An atomically thin sheet of HfSn₃Te₆S₂ was studied in DFT-LDA (remark: doubtful: it includes the strain energy of another functional's geometry), where its energy of mixing from HfSn3S8 and HfSn3Te8 as such sheets equals -2.230 meV/atom. Within optB88-vdW, an atomically thin sheet of HfSn₃Te₂S₆ (remark: doubtful: it includes the strain energy of another functional's geometry) is found to have an energy of mixing from HfSn3S8 and HfSn3Te8 as such sheets of 7.395 meV/atom. A sheet of HfSn3Te4S4 was studied in DFT (r2SCAN) (remark: doubtful), where its energy of mixing from HfSn3S8 and HfSn3Te8 as such sheets equals 10.77 meV/atom.